Calculated properties

DFT-PBE predicts that As4Cu5Mg3 (P4mm, No. 99) has a ΔE_f of -0.25 eV per atom.
DFT-r2SCAN predicts that Al4Th2U (Immm, No. 71) has a total magnetic moment per atom of 0.17 μB/atom.
DFT-HSE06 predicts that AlCs3Te3 (P21/c, No. 14) has a calculated band gap of 3.07 eV.
r2SCAN+rVV10 predicts that F6Rb2Se (Fm-3m, No. 225) has a total magnetic moment per atom of 0.00 μB/atom.
the study of adsorption in HSE06+D4 (starting from r2SCAN's structures) predicts that the (100) surface of MoSBr (F-43m) has an energy of adsorption of CO from the D4-corrected HSE06 hybrid functional of -1.34 eV.
DFT-PBE predicts that CsPb2PtRh (Cccm, No. 66) has a mean atomic volume of 30.7 A^3/atom.
PET-MAD gives RuScSi(101) surface (Pnma, No. 62) a MLIP transition-state energy for N2 dissociation on MLIP-relaxed structures of 0.15 eV, an adsorption energy of intact N2 from a machine-learned potential, with geometries optimized by the same potential of -1.32 eV and a MLIP energy of adjacent coadsorbed N2 fragments (MLIP-relaxed structures) of -0.57 eV.
DFT-r2SCAN predicts that CaMgNa2 (P4mm, No. 99) has a ΔE_f of -0.01 eV per atom.